{"compound": "NiRh4ZnGa2", "space_group": "P4/mmm", "method": "r²SCAN", "d(log moment)/d(log volume)": 0.86, "bulk modulus B [GPa]": 214}
{"compound": "EuOI", "space_group": "P4/nmm", "method": "r²SCAN+rVV10", "d(log moment)/d(log volume)": 0.05, "bulk modulus B [GPa]": 24.5}
{"compound": "Sc5CuIn4", "space_group": "P4/mmm, No. 123", "method": "r²SCAN", "d(log moment)/d(log volume)": 0.17, "bulk modulus B [GPa]": 74.9}
{"compound": "quadruple perovskite EuCu3Mn4O12", "method": "r²SCAN+U", "d(log moment)/d(log volume)": 0.59, "bulk modulus B [GPa]": 214}
{"compound": "BiCrSe2", "space_group": "R-3m, No. 166", "method": "r²SCAN+rVV10", "d(log moment)/d(log volume)": 0.49, "bulk modulus B [GPa]": 65.2}
{"compound": "Sc5CrRu6", "space_group": "Immm, No. 71", "method": "r²SCAN", "d(log moment)/d(log volume)": 3.51, "bulk modulus B [GPa]": 158}
{"compound": "CrPd6Sb", "space_group": "P4/mmm, No. 123", "method": "r²SCAN", "d(log moment)/d(log volume)": 0.54, "bulk modulus B [GPa]": 165}
{"compound": "Sc3CoBi", "space_group": "P2_1/m, No. 11", "method": "r²SCAN", "d(log moment)/d(log volume)": 4.36, "bulk modulus B [GPa]": 63.7}
{"compound": "quadruple perovskite NdCu3Ru4O12", "method": "r²SCAN", "remark": "4f moments left out", "d(log moment)/d(log volume)": 1.05, "bulk modulus B [GPa]": 237}
{"compound": "FeMoN2", "space_group": "P63/mmc", "method": "r²SCAN", "d(log moment)/d(log volume)": 0.31, "bulk modulus B [GPa]": 279}
{"compound": "Nb2MnIn", "space_group": "P4/mmm, No. 123", "method": "r²SCAN", "d(log moment)/d(log volume)": 0.61, "bulk modulus B [GPa]": 134}
{"compound": "Mn2Au5", "space_group": "C2/m, No. 12", "method": "r²SCAN", "d(log moment)/d(log volume)": 0.31, "bulk modulus B [GPa]": 137}